Computed values

Q: What does DFT (PBEsol) give for Ga2Al2In3P7 (gallium aluminum indium phosphide) (Imm2)?
A: The static permittivity is 12.6.